First-principles data

Calculations on (Nb, N) co-substituted perovskite SrTiO3 (1 Nb on Ti sites and 1 N on O sites per 4 formula units) (lowest-energy config. found, stress = 0, SG P4, pseudocubic a ≤ b ≤ c, single domain, 0 K, const. strain) with DFT-LDA (remark: the same calculation in r2SCAN+rVV10 missed its lab check; functionals disagree on whether it's polar; the cell is polar, so this may be a frozen ferroelectric's response; omits the quantum motion that keeps real SrTiO3 non-polar) yield a smallest principal static dielectric constant εs,min of 56.7, a middle eigenvalue of ε_static of 265 and a largest principal static dielectric constant of 265. With DFT-LDA, we obtain for BaTiO3 in its perovskite form ((001) film at +3% biaxial strain, space group Amm2, pseudocubic axes a ≤ b, single domain at 0 K and fixed strain) (remark: the same calculation in r2SCAN+rVV10 missed its lab check; the cell is polar, so this may be a frozen ferroelectric's response) a smallest principal static dielectric constant εs,min of 21.9, a middle eigenvalue of ε_static of 36.3 and a largest principal static dielectric constant of 66.5. With GGA-PBEsol, we obtain for Sc-doped rutile TiO2 with 2 Sc replacing Ti and 1 O vacancy per 8 formula units (coherent (101) epitaxy on SnO2, most stable of the configurations tested, P1, ideal rutile setting, single-domain state at 0 K, strain held fixed) (remark: the same calculation in r2SCAN+rVV10 missed its lab check; undoped rutile TiO2 comes out much too soft) a smallest principal static dielectric constant εs,min of 18.1, a middle eigenvalue of ε_static of 42.3 and a largest principal static dielectric constant of 135. With GGA-PBEsol, we obtain for a rutile cell of 8 TiO2 formula units in which zirconium replaces 1 of the titanium atoms ((110) film clamped to the lattice of SnO2, space group P1, the ideal rutile cell's axes a ≤ b, single domain at 0 K and fixed strain) (remark: the same calculation in r2SCAN+rVV10 missed its lab check; functionals give different space groups; for one orientation of the dopants; the cell is polar, so this may be a frozen ferroelectric's response; undoped rutile TiO2 comes out much too soft) a smallest principal static dielectric constant εs,min of 57.7, a middle eigenvalue of ε_static of 80.9 and a largest principal static dielectric constant of 227. Calculations on the layered Ruddlesden-Popper perovskite Sr5Ti4O13 ((001) film at 0% biaxial strain, space group Ccce, the ideal Ruddlesden-Popper cell's axes a ≤ b, single domain at 0 K and fixed strain) with r2SCAN+rVV10 with PBEsol's Born charges and ε∞ (remark: this method missed its lab check; functionals disagree on whether it's polar) yield a smallest principal static dielectric constant εs,min of 48.4, a middle eigenvalue of ε_static of 530 and a largest principal static dielectric constant of 610. With r2SCAN+rVV10 with PBEsol's Born charges and ε∞, we obtain for CaZrO3 in its perovskite form (monodomain epitaxial (111) film, misfit strain +2%, P21/c symmetry, a ≤ b ≤ c in pseudocubic notation, at 0 K and constant strain) (remark: not checked against measurements) a smallest principal static dielectric constant εs,min of 30.4, a middle eigenvalue of ε_static of 31.5 and a largest principal static dielectric constant of 65.2. With DFT-LDA, we obtain for perovskite SrTiO3 with 5 Sr replaced by Ba in a supercell of 8 formula units (one quasi-random cell, stress-free, space group Cm, pseudocubic axes a ≤ b ≤ c, single domain at 0 K and fixed strain) (remark: the same calculation in r2SCAN+rVV10 missed its lab check; functionals disagree over twofold along one direction; the cell is polar, so this may be a frozen ferroelectric's response; omits the quantum motion that keeps real SrTiO3 non-polar) a smallest principal static dielectric constant εs,min of 107, a middle eigenvalue of ε_static of 219 and a largest principal static dielectric constant of 244. Calculations on anatase-type TiO2 ((112) film, -1% epitaxial strain, C2/c phase, ideal anatase axes, a ≤ b, monodomain, at constant strain and T = 0 K) with GGA-PBEsol (remark: the same calculation in r2SCAN+rVV10 missed its lab check) yield a smallest principal static dielectric constant εs,min of 28.6, a middle eigenvalue of ε_static of 58.1 and a largest principal static dielectric constant of 62.5. With r2SCAN+rVV10 with PBEsol's Born charges and ε∞, we obtain for perovskite SrHfO3:Sc,Ta (1 Sc_Hf + 1 Ta_Hf per 8 f.u.) (lowest arrangement found, stress-free, space group P-1, pseudocubic axes a ≤ b ≤ c, single domain at 0 K and fixed strain) (remark: this method missed its lab check) a smallest principal static dielectric constant εs,min of 28.0, a middle eigenvalue of ε_static of 29.0 and a largest principal static dielectric constant of 33.0. Calculations on the rutile phase of TiO2 ((101) film strained 50% of the way to the lattice of MoO2, space group P1, the ideal rutile cell's axes, single domain at 0 K and fixed strain) with GGA-PBEsol (remark: the same calculation in r2SCAN+rVV10 missed its lab check; undoped rutile TiO2 comes out much too soft) yield a smallest principal static dielectric constant εs,min of 129, a middle eigenvalue of ε_static of 168 and a largest principal static dielectric constant of 461. Calculations on Dy-doped rutile TiO2 with 2 Dy replacing Ti and 1 O vacancy per 12 formula units (energetically most favorable arrangement found, no external stress, P1 space group, axes of the rutile parent cell with a ≤ b, single-domain fixed-cell response at 0 K) with DFT-LDA (remark: the same calculation in r2SCAN+rVV10 missed its lab check; the rutile cell is partly reconstructed; the rutile cell can't hold a distortion that may lower it; a very soft mode makes the permittivity uncertain along one axis; functionals disagree over twofold along one direction; the cell is polar, so this may be a frozen ferroelectric's response; undoped rutile TiO2 comes out much too soft) yield a smallest principal static dielectric constant εs,min of 20.6, a middle eigenvalue of ε_static of 44.9 and a largest principal static dielectric constant of 154. Calculations on SrTiO3 in its perovskite form ((111) film clamped to the lattice of LaNiO3, space group C2/m, pseudocubic axes a ≤ b ≤ c, single domain at 0 K and fixed strain) with DFT-LDA (remark: the same calculation in r2SCAN+rVV10 missed its lab check; functionals disagree over twofold along one direction; omits the quantum motion that keeps real SrTiO3 non-polar) yield a smallest principal static dielectric constant εs,min of 136, a middle eigenvalue of ε_static of 166 and a largest principal static dielectric constant of 204.